DFT results

Al8SrBaTe14 (Pm, no. 6) was studied in r²SCAN, where its electronic dielectric permittivity ε_el (r2SCAN meta-GGA) equals 6.72.

Within r2SCAN+rVV10, SnI4O12 (P-1, no. 2) is found to have a magnetic moment per atom of 0.0 μ_B/atom.

Within HSE06, orthorhombic InLaO3 is found to have a calculated E_g of 4.3 eV.

CoCs5Cl4F4 (Pm, no. 6) was studied in r²SCAN, where its mass density equals 3.68 g/cm³, its energy above the convex hull of competing phases equals 45 meV atom⁻¹ and its cohesive energy equals 3.53 eV atom⁻¹.

AlCa6Li (I4/mmm, no. 139) was studied in r²SCAN, where its E_form equals -0.1 eV atom⁻¹.

Within a fit to the RPA's screening (on r2SCAN's bands), Zn4Te3S (Pmn21, no. 31) is found to have an inverse screening radius of 1.20 Å⁻¹.

Within r2SCAN+D4, SbTe (P-3m1, no. 164) is found to have a magnetic moment per atom of 0.0 μ_B/atom.

NbLi2KO4 (P63cm, no. 185) was studied in r2SCANh, where its calculated E_g equals 5.9 eV.